formula	case	method	result
gas-phase protonolysis TS for SiH₂Cl₂ + HBr → SiHBrCl₂ + H₂	reaction path with 2S+1 = 1	ωB97X-D3(BJ)	forming H-H bond distance 0.92 Å; Mayer bond-order index for the developing H-H bond 0.44
gas-phase abstraction Ni(Me-amd)2 + H → Ni(CH3NC(CH3)NCH2)(Me-amd) + H2	Me-amd: N,N'-dimethylacetamidinate	ωB97X-D3(BJ)	second-product H–H separation for the newly formed bond 0.76 Å; Mayer BO (new H-H bond, product 2) 1.00
GeH(OH)₃···H₂O precursor complex on the gas-phase protolysis pathway to Ge(OH)₄ + H₂	spin-zero state	ωB97X-D3(BJ)	hydrogen–hydrogen distance for the bond formed by the reaction 4.22 Å; Mayer bond index for the H-H bond formed by the reaction 0.00
transition state of the gas-phase reaction MoH2Cp2 + Si(NH2)(OSiH3)3 → MoH(NHSi(OSiH3)3)Cp2 + H2	singlet path; second reactant: a molecular model of an amino group on oxide; surface modeled: silicon oxynitride	ωB97X-D3(BJ)	forming H-H bond distance 0.98 Å; Mayer bond-order index for the developing H-H bond 0.48